First-principles data

crystal; symmetry; theory; result
rhombohedral SnMn3Cl8; R-3m, rhombohedral; r²SCAN+U+rVV10; "Mn 3d electron count per atom (filled states) 5.2; mean energy of the filled manganese 3d states measured from the valence band edge -3.66 eV; Sn 5s electron count per atom (filled states) 2.0; mean energy of the filled tin 5s states measured from the valence band edge -4.57 eV; Sn 5p electron count per atom (filled states) 1.4; Cl 3p electron count per atom (filled states) 5.6"
monoclinic AlLi6Sb3; P2_1/m, monoclinic; r2SCAN; "Al 3p electron count per atom (filled states) 2.1; Sb 5s electron count per atom (filled states) 1.6; mean energy of the filled antimony 5s states measured from the valence band edge -8.94 eV; Sb 5p electron count per atom (filled states) 4.5; mean energy of the filled antimony 5p states measured from the valence band edge -1.92 eV"
Pd2ZnIn; Fm-3m; r2SCAN; "In 5p electron count per atom (filled states) 2.5; barycentre of the filled part of the In 5p band referenced to the Fermi energy -3.64 eV"
orthorhombic Sn2Ni4Sc3Si2; Immm, orthorhombic; r2SCAN; "Sn 5p electron count per atom (filled states) 3.2; barycentre of the filled part of the Sn 5p band referenced to the Fermi energy -2.73 eV; Si 3p electron count per atom (filled states) 3.2; barycentre of the filled part of the Si 3p band referenced to the Fermi energy -3.57 eV"
V2Pd4Pt3; C2/m; r2SCAN; "V 3d electron count per atom (filled states) 3.7; barycentre of the filled part of the V 3d band referenced to the Fermi energy -2.04 eV; Pd 4d electron count per atom (filled states) 9.2; barycentre of the filled part of the Pd 4d band referenced to the Fermi energy -3.20 eV; Pt 5d electron count per atom (filled states) 9.0; barycentre of the filled part of the Pt 5d band referenced to the Fermi energy -3.47 eV"
orthorhombic MnLaGe2; Cmcm, orthorhombic; r2SCAN; "La 5d electron count per atom (filled states) 2.2; barycentre of the filled part of the La 5d band referenced to the Fermi energy -2.59 eV; La 4f electron count per atom (filled states) 0.2; barycentre of the filled part of the La 4f band referenced to the Fermi energy -1.62 eV; Mn 3d electron count per atom (filled states) 5.6; barycentre of the filled part of the Mn 3d band referenced to the Fermi energy -3.25 eV"
monoclinic CaSb3O13P3; P2_1/m, monoclinic; r2SCAN; "Sb 5s electron count per atom (filled states) 1.7; mean energy of the filled antimony 5s states measured from the valence band edge -6.62 eV; Sb 5p electron count per atom (filled states) 1.4; mean energy of the filled antimony 5p states measured from the valence band edge -5.81 eV; P 3p electron count per atom (filled states) 1.1; mean energy of the filled phosphorus 3p states measured from the valence band edge -6.63 eV"
Ba2Fe4AsP3; Amm2; r2SCAN; "As 4p electron count per atom (filled states) 4.4; barycentre of the filled part of the As 4p band referenced to the Fermi energy -3.37 eV; P 3p electron count per atom (filled states) 4.3; barycentre of the filled part of the P 3p band referenced to the Fermi energy -3.61 eV"
Ce2Ni2In; P4/mbm; r2SCAN; "Ce 5d electron count per atom (filled states) 2.6; barycentre of the filled part of the Ce 5d band referenced to the Fermi energy -2.24 eV; Ce 4f electron count per atom (filled states) 1.0; barycentre of the filled part of the Ce 4f band referenced to the Fermi energy -0.81 eV; Ni 3d electron count per atom (filled states) 8.8; barycentre of the filled part of the Ni 3d band referenced to the Fermi energy -2.08 eV"
Na2Co(PO4)F; Pbcn; r²SCAN+U; "Co 3d electron count per atom (filled states) 7.2; mean energy of the filled cobalt 3d states measured from the valence band edge -2.25 eV; P 3p electron count per atom (filled states) 1.1; mean energy of the filled phosphorus 3p states measured from the valence band edge -5.31 eV; O 2p electron count per atom (filled states) 5.1; mean energy of the filled oxygen 2p states measured from the valence band edge -3.11 eV"
half-Heusler CoTiSb; F-43m, cubic; r2SCAN; "Ti 3d electron count per atom (filled states) 2.9; mean energy of the filled titanium 3d states measured from the valence band edge -1.47 eV; Co 3d electron count per atom (filled states) 8.1; mean energy of the filled cobalt 3d states measured from the valence band edge -1.35 eV; Sb 5s electron count per atom (filled states) 1.5; mean energy of the filled antimony 5s states measured from the valence band edge -9.91 eV"
Ti2Pt9Au; P4/mmm; r2SCAN; "Ti 3d electron count per atom (filled states) 2.7; barycentre of the filled part of the Ti 3d band referenced to the Fermi energy -3.11 eV; Pt 5d electron count per atom (filled states) 8.9; barycentre of the filled part of the Pt 5d band referenced to the Fermi energy -3.60 eV; Au 5d electron count per atom (filled states) 9.7; barycentre of the filled part of the Au 5d band referenced to the Fermi energy -4.35 eV"
Ba3(CO3)Cl4; Pnma; r2SCAN; "Cl 3p electron count per atom (filled states) 5.8; mean energy of the filled chlorine 3p states measured from the valence band edge -1.41 eV"
monoclinic Au2Y3La2; C2/m, monoclinic; r2SCAN; "La 5d electron count per atom (filled states) 2.4; barycentre of the filled part of the La 5d band referenced to the Fermi energy -1.12 eV; La 4f electron count per atom (filled states) 0.1; barycentre of the filled part of the La 4f band referenced to the Fermi energy -0.96 eV; Y 4d electron count per atom (filled states) 2.0; barycentre of the filled part of the Y 4d band referenced to the Fermi energy -1.55 eV"
triclinic C13H10CuN2O6; P-1, triclinic; r²SCAN+rVV10; "N 2p electron count per atom (filled states) 3.5; mean energy of the filled nitrogen 2p states measured from the valence band edge -5.17 eV; H 1s electron count per atom (filled states) 0.6; mean energy of the filled hydrogen 1s states measured from the valence band edge -6.46 eV; Cu 3d electron count per atom (filled states) 9.3; mean energy of the filled copper 3d states measured from the valence band edge -2.19 eV"
Sc2Mg; Cmcm; r2SCAN; "Sc 3d electron count per atom (filled states) 2.0; barycentre of the filled part of the Sc 3d band referenced to the Fermi energy -0.86 eV"